cubic TiN in No. 225, (311)-oriented surface, 15.3 Å slab, relaxed in the 1×1 cell, cut between atomic planes 0.64 Å apart, with N outermost on one side and Ti on the other, on the side cut with N outermost, for the outermost N atom / r2SCAN meta-GGA (remark: r2SCAN probably overstates the clean faces' magnetism) / outward displacement from the ideal bulk position: -0.19 Å / displacement parallel to the surface from the ideal bulk site: 0.22 Å / Bader charge: -1.39 e / d_min(N-Ti): 1.909 Å / on-site magnetic moment m: 0.00 μB
WSi2, step along [1-10] on the (110) surface, C11b structure, unreconstructed, one layer high, from the vicinal (2 2 -1) surface with terraces 15.6 Å wide, second lowest-energy edge termination in PBEsol at midway chemical potentials, whose least coordinated atom is Si with 5 neighbours, stoichiometric, for the W atom with 7 neighbours within 3.13 Å / DFT (PBEsol) / displacement Δz from the ideal bulk site along the outward normal of the vicinal surface: -0.13 Å / mean bond-length relaxation (d − d_bulk)/d_bulk: -2.3 % / occupied d-band center relative to the Fermi level: -2.36 eV
CoSi2, A step (close-packed, with a square microfacet) on the (111) surface, fluorite structure, unreconstructed, terrace ending in a whole Si-Co-Si layer, one layer high, from the vicinal (335) surface with terraces 11.9 Å wide, lowest-energy edge termination in PBEsol at midway chemical potentials, whose least coordinated atom is Si with 5 neighbours, with 1 more Si atom per period than the crystal and its terraces would have, mean over the Si atoms with 6 neighbours within 2.76 Å / DFT (PBEsol) / displacement Δz from the ideal bulk site along the outward normal of the vicinal surface: -0.09 Å / mean bond-length relaxation (d − d_bulk)/d_bulk: -1.6 %
cubic MgAl2O4 in No. 227, (311)-oriented surface, spinel structure, 14.6 Å slab, relaxed in the 1×1 cell, a cut that shares one atomic plane's atoms between the two sides, with O outermost on both sides, on one of the slab's two faces, for the O atom 1.17 Å below the outermost atom / r2SCAN meta-GGA (remark: may depend on the slab's thickness) / outward displacement from the ideal bulk position: -0.08 Å / displacement parallel to the surface from the ideal bulk site: 0.05 Å / Bader charge: -1.64 e / d_min(O-Al): 1.811 Å
Ru in P63/mmc, step along [-12-10] on the (10-10) surface, unreconstructed, terrace ending in a close pair of planes, one layer high, from the vicinal (30-31) surface with terraces 12.7 Å wide, second lowest-energy edge termination in PBEsol, whose least coordinated atom is Ru with 6 neighbours, for the Ru atom with 6 neighbours within 3.15 Å / DFT (PBEsol) / displacement Δz from the ideal bulk site along the outward normal of the vicinal surface: -0.23 Å / mean bond-length relaxation (d − d_bulk)/d_bulk: -4.0 % / occupied d-band center relative to the Fermi level: -2.46 eV
orthorhombic HfSi2 in No. 63, (010)-oriented surface, C49 structure, axes c < a < b, 21.9 Å slab, relaxed in the 1×1 cell, cut between atomic planes 1.55 Å apart, with Si outermost on both sides, for the outermost Si atom / r2SCAN meta-GGA / outward displacement from the ideal bulk position: -0.23 Å / displacement parallel to the surface from the ideal bulk site: 0.00 Å / Bader charge: -0.85 e / d_min(Si-Hf): 2.64 Å
cubic Pt in No. 225, kink in the A step (close-packed, with a square microfacet) on the (111) surface, unreconstructed, from the vicinal (15 13 23) surface with kinks 12.5 Å apart and terraces 9.1 Å wide, mean over the Pt atoms with 7 neighbours within 3.32 Å / DFT (PBEsol) / displacement Δz from the ideal bulk site along the outward normal of the vicinal surface: -0.20 Å / mean bond-length relaxation (d − d_bulk)/d_bulk: -2.6 % / occupied d-band center relative to the Fermi level: -2.63 eV
cubic Mo in No. 229, step along [1-11] on the (110) surface, unreconstructed, one layer high, from the vicinal (5 4 -1) surface with terraces 11.5 Å wide, for the Mo atom with 12 neighbours within 3.25 Å / DFT (PBEsol) / displacement Δz from the ideal bulk site along the outward normal of the vicinal surface: 0.05 Å / mean bond-length relaxation (d − d_bulk)/d_bulk: -0.4 % / occupied d-band center relative to the Fermi level: -2.51 eV
cubic ZrC in No. 225, (100)-oriented surface, 16.5 Å slab, relaxed in the 1×1 cell, cut between atomic planes 2.36 Å apart, with Zr and C outermost on both sides, for the Zr atom 2.34 Å below the outermost atom / r2SCAN meta-GGA / outward displacement from the ideal bulk position: -0.01 Å / displacement parallel to the surface from the ideal bulk site: 0.00 Å / Bader charge: 1.98 e / d_min(Zr-C): 2.332 Å
cubic Ni in No. 225, kink in the step along [011] on the (100) surface, unreconstructed, from the vicinal (11 -2 1) surface with kinks 7.3 Å apart and terraces 9.0 Å wide, for the Ni atom with 9 neighbours within 2.94 Å / DFT (PBEsol) / displacement Δz from the ideal bulk site along the outward normal of the vicinal surface: 0.02 Å / mean bond-length relaxation (d − d_bulk)/d_bulk: -0.3 % / occupied d-band center relative to the Fermi level: -1.79 eV / on-site magnetic moment m: 0.7 μB
cubic TiC in No. 225, (111)-oriented surface, 17.5 Å slab, relaxed in the 1×1 cell, cut between atomic planes 1.25 Å apart, with C outermost on one side and Ti on the other, on the side cut with Ti outermost, for the C atom 1.06 Å below the outermost atom / r2SCAN meta-GGA (remark: r2SCAN probably overstates the clean faces' magnetism) / outward displacement from the ideal bulk position: 0.06 Å / displacement parallel to the surface from the ideal bulk site: 0.00 Å / Bader charge: -2.01 e / d_min(C-Ti): 2.058 Å / on-site magnetic moment m: 0.07 μB
HfO2 in P21/c, (100) surface, baddeleyite structure, axes a < b < c, β = 100°, 20.2 Å slab, relaxed in the 1×1 cell, cut between atomic planes 0.72 Å apart, with O outermost on both sides, for the O atom 2.46 Å below the outermost atom / r2SCAN meta-GGA / outward displacement from the ideal bulk position: -0.10 Å / displacement parallel to the surface from the ideal bulk site: 0.04 Å / Bader charge: -1.33 e / d_min(O-Hf): 2.09 Å
cubic CdTe in No. 216, (110)-oriented surface, 18.5 Å slab, relaxed in the 1×1 cell, cut between atomic planes 2.32 Å apart, with Cd and Te outermost on both sides, for the outermost Te atom / r2SCAN meta-GGA / outward displacement from the ideal bulk position: 0.21 Å / displacement parallel to the surface from the ideal bulk site: 0.15 Å / Bader charge: -0.54 e / d_min(Te-Cd): 2.776 Å
rhombohedral Al2O3 in No. 167, (10-11)-oriented surface, corundum-type structure, 15.7 Å slab, relaxed in the 1×1 cell, cut between atomic planes 0.44 Å apart, with O outermost on both sides, for the Al atom 0.72 Å below the outermost atom / r2SCAN meta-GGA / outward displacement from the ideal bulk position: -0.23 Å / displacement parallel to the surface from the ideal bulk site: 0.05 Å / Bader charge: 2.47 e / d_min(Al-O): 1.705 Å
tetragonal MoSi2 in No. 139, (100)-oriented surface, C11b structure, 16.0 Å slab, relaxed in the 1×1 cell, cut between atomic planes 1.60 Å apart, with Mo and Si outermost on both sides, for the Mo atom 1.52 Å below the outermost atom / r2SCAN meta-GGA / outward displacement from the ideal bulk position: -0.02 Å / displacement parallel to the surface from the ideal bulk site: 0.00 Å / Bader charge: 0.03 e / d_min(Mo-Si): 2.6 Å
tetragonal BaTiO3 in No. 99, (100)-oriented surface, tetragonal perovskite structure, 15.9 Å slab, relaxed in the 1×1 cell, cut between atomic planes 1.99 Å apart, with Ti and O outermost on one side and Ba and O on the other, on the side cut with Ba and O outermost, for the Ti atom 1.88 Å below the outermost atom / r2SCAN meta-GGA (remark: in r2SCAN the structure is unstable, or nearly so, even before it's strained; may depend on the slab's thickness) / outward displacement from the ideal bulk position: 0.05 Å / displacement parallel to the surface from the ideal bulk site: 0.01 Å / Bader charge: 2.28 e / d_min(Ti-O): 1.859 Å
cubic AlAs in No. 216, (110)-oriented surface, 18.1 Å slab, relaxed in the 1×1 cell, cut between atomic planes 2.01 Å apart, with Al and As outermost on both sides, for the As atom 2.23 Å below the outermost atom / r2SCAN meta-GGA / outward displacement from the ideal bulk position: -0.01 Å / displacement parallel to the surface from the ideal bulk site: 0.01 Å / Bader charge: -2.02 e / d_min(As-Al): 2.417 Å
Ir in Fm-3m, step along [010] on the (100) surface, unreconstructed, one layer high, from the vicinal (301) surface with terraces 5.8 Å wide, for the Ir atom with 9 neighbours within 3.25 Å / DFT (PBEsol) / displacement Δz from the ideal bulk site along the outward normal of the vicinal surface: -0.04 Å / mean bond-length relaxation (d − d_bulk)/d_bulk: -0.8 % / occupied d-band center relative to the Fermi level: -3.19 eV
cubic Cu in No. 225, (310)-oriented surface, 15.8 Å slab, relaxed in the 1×1 cell, cut between atomic planes 0.56 Å apart, for the outermost Cu atom / r2SCAN meta-GGA / outward displacement from the ideal bulk position: -0.14 Å / displacement parallel to the surface from the ideal bulk site: 0.04 Å / Bader charge: -0.01 e / minimum Cu-Cu distance: 2.407 Å
cubic Ag in No. 225, B step (close-packed, with a triangular microfacet) on the (111) surface, unreconstructed, one layer high, from the vicinal (775) surface with terraces 15.7 Å wide, for the Ag atom with 7 neighbours within 3.44 Å / DFT (PBEsol) / displacement Δz from the ideal bulk site along the outward normal of the vicinal surface: -0.12 Å / mean bond-length relaxation (d − d_bulk)/d_bulk: -1.6 % / occupied d-band center relative to the Fermi level: -4.07 eV
cubic RuAl in No. 221, step along [011] on the Al-ended (100) surface, unreconstructed, one layer high, from the vicinal (6 -1 1) surface with terraces 12.6 Å wide, lowest-energy edge termination in PBEsol at midway chemical potentials, whose least coordinated atom is Al with 6 neighbours, stoichiometric, for the Al atom with 10 neighbours within 3.09 Å / DFT (PBEsol) / displacement Δz from the ideal bulk site along the outward normal of the vicinal surface: 0.00 Å / mean bond-length relaxation (d − d_bulk)/d_bulk: -0.5 %
orthorhombic TiSi2 in No. 70, (110)-oriented surface, C54 structure, axes b < a < c, 16.5 Å slab, relaxed in the 1×1 cell, cut between atomic planes 0.72 Å apart, with Si outermost on both sides, for the Ti atom 0.74 Å below the outermost atom / r2SCAN meta-GGA (remark: r2SCAN probably overstates the clean faces' magnetism) / outward displacement from the ideal bulk position: 0.00 Å / displacement parallel to the surface from the ideal bulk site: 0.10 Å / Bader charge: 1.22 e / d_min(Ti-Si): 2.505 Å
cubic NiAl in No. 221, step along [011] on the Al-ended (100) surface, unreconstructed, one layer high, from the vicinal (5 -1 1) surface with terraces 10.1 Å wide, second lowest-energy edge termination in PBEsol at midway chemical potentials, whose least coordinated atom is Al with 6 neighbours, stoichiometric, for the Ni atom with 10 neighbours within 2.98 Å / DFT (PBEsol) / displacement Δz from the ideal bulk site along the outward normal of the vicinal surface: 0.00 Å / mean bond-length relaxation (d − d_bulk)/d_bulk: -1.9 % / occupied d-band center relative to the Fermi level: -2.53 eV
Al3Sc, open step along [11-2] on the (111) surface, L12 structure, unreconstructed, one layer high, from the vicinal (243) surface with terraces 8.6 Å wide, lowest-energy edge termination in PBEsol at midway chemical potentials, whose least coordinated atom is Sc with 6 neighbours, with 0.33 more Sc atoms per period than the crystal and its terraces would have, mean over the Al atoms with 9 neighbours within 3.46 Å / DFT (PBEsol) / displacement Δz from the ideal bulk site along the outward normal of the vicinal surface: 0.14 Å / mean bond-length relaxation (d − d_bulk)/d_bulk: 0.5 %